Relaxed structures from a DFT study of Cl on O's site in ZrO2 (P21/c); on the O site with 3 Zr at 2.05 to 2.16 Å

They can include metastable forms, forms that only their symmetry keeps from distorting, and reference structures, such as a clean host or a free molecule. Many lattices were held, and may come from another functional. Learned potentials proposed many of the starting structures, and made any amorphous part.

A supercell with the defect (1 Cl, 95 O and 48 Zr atoms, charge +3), relaxed in r2SCAN:
144
Lattice="-4.2917 -10.4497 -5.2508 4.2917 -10.4497 5.2508 -11.1685 5.2249 5.2802" pbc="T T T"
Zr -3.397 -10.229 -3.729
O -4.966 -9.113 -2.723
O -4.475 -11.793 -2.463
O -4.476 -6.587 -2.521
O -2.558 -9.432 -1.915
O -2.618 -14.746 -1.762
O -7.784 -9.568 -1.793
O -2.611 -4.339 -1.82
Zr -6.085 -10.681 -1.514
Zr -6.065 -5.436 -1.523
Zr -3.829 -8.005 -1.154
Zr -3.888 -13.294 -1.08
Zr -8.991 -8.047 -1.094
O -2.08 -17.418 -0.824
O -7.268 -12.209 -0.816
O -7.244 -6.956 -0.822
O -12.425 -6.919 -0.767
O -2.094 -12.193 -0.739
O -2.108 -6.94 -0.733
O -0.264 -19.633 -0.111
O -5.381 -14.425 -0.09
O -0.232 -14.41 -0.115
O -10.553 -9.177 -0.1
O -5.378 -9.156 -0.076
O -0.185 -9.112 -0.138
O -10.544 -3.958 -0.1
O -5.396 -3.953 -0.122
O -0.241 -3.94 -0.104
O -10.064 -6.492 0.117
O -4.897 -6.504 0.111
O -5.016 -11.731 0.162
Cl -2.462 -10.512 0.46
O -8.226 -8.699 0.823
O -13.349 -3.556 0.777
O -8.205 -3.469 0.802
O -3.06 -3.513 0.79
O -3.101 -13.779 0.944
O -2.973 -8.843 0.91
Zr -1.207 -13.041 1.047
Zr -1.335 -18.071 1.097
Zr -6.566 -12.893 1.119
Zr -11.635 -7.613 1.116
Zr -6.536 -7.556 1.091
Zr -1.209 -7.537 1.128
Zr -11.646 -2.425 1.123
Zr -6.478 -2.391 1.103
Zr -1.34 -2.4 1.104
Zr 0.963 -15.504 1.523
Zr -9.411 -10.229 1.524
Zr 0.909 -10.216 1.503
Zr -9.388 -4.995 1.507
Zr -4.244 -5.017 1.531
Zr 0.931 -4.959 1.541
Zr -4.254 -15.457 1.554
Zr -4.663 -10.232 1.618
Zr -4.235 0.221 1.559
O -2.496 -16.502 1.785
O -7.655 -11.303 1.83
O -2.535 -6.168 1.841
O -7.668 -6.063 1.811
O -7.677 -0.894 1.82
O -2.519 -0.885 1.836
O -12.854 -6.145 1.902
O -0.622 -14.388 2.512
O -5.824 -14.318 2.53
O -10.98 -9.095 2.533
O -0.701 -9.095 2.52
O -10.958 -3.896 2.515
O -5.818 -3.878 2.506
O -0.681 -3.881 2.531
O -5.817 1.357 2.529
O -5.965 -9.047 2.571
O -5.345 -16.995 2.745
O -10.491 -11.803 2.746
O -0.476 -11.793 2.662
O -5.34 -6.569 2.745
O -10.472 -6.549 2.734
O -5.346 -1.338 2.739
O -5.389 -11.775 2.785
O -0.16 -6.545 2.751
O -10.498 -1.352 2.774
O -3.534 -9.681 3.315
O -8.637 -14.769 3.41
O 1.609 -9.604 3.44
O -3.486 -4.355 3.431
O -8.632 -4.335 3.438
O -8.631 0.907 3.431
O -3.503 -14.818 3.469
O -8.686 -9.591 3.466
Zr -6.932 -15.886 3.741
Zr -12.057 -10.685 3.73
Zr -1.781 -5.459 3.741
Zr -11.992 -5.374 3.674
Zr -6.908 -5.436 3.742
Zr -6.913 -0.207 3.734
Zr -7.009 -10.684 3.822
Zr -1.742 -10.578 3.848
Zr -12.059 -0.213 3.775
Zr -9.804 -8.029 4.144
Zr -4.7 -2.836 4.14
Zr -9.861 -13.312 4.164
Zr -4.677 -13.282 4.17
Zr 0.467 -13.294 4.154
Zr -4.689 -8.055 4.184
Zr 0.494 -8.037 4.165
Zr -9.782 -2.811 4.16
Zr -9.837 2.399 4.171
O -2.942 -12.159 4.362
O -8.091 -6.963 4.446
O -2.955 -6.994 4.442
O -8.155 -12.183 4.492
O 2.152 -12.171 4.45
O -8.091 -1.709 4.48
O -6.261 -9.196 5.175
O -1.094 -9.173 5.173
O -6.272 -3.969 5.152
O -10.927 -11.72 5.383
O -5.801 -11.739 5.398
O -0.615 -11.702 5.368
O -10.914 -6.491 5.359
O -5.765 -6.527 5.378
O -0.631 -6.499 5.378
O -5.759 -1.271 5.375
O -10.89 -1.222 5.406
O -10.957 3.955 5.398
O -3.888 -8.779 6.015
O -3.949 -3.527 6.047
O -9.079 -8.735 6.067
O 1.227 -8.7 6.076
O -9.065 -3.491 6.101
O -9.064 1.738 6.078
Zr -7.358 -7.634 6.383
Zr -2.206 -7.609 6.379
Zr -7.335 -2.389 6.378
Zr -5.116 -10.247 6.799
Zr -5.14 -5.025 6.794
O -8.544 -11.387 7.135
O -8.594 -6.146 7.103
O -3.413 -6.134 7.087
O -8.537 -0.869 7.109
O -6.696 -9.118 7.792
O -6.714 -3.899 7.788
O -6.237 -6.572 8.01
Zr -7.806 -5.452 9.01
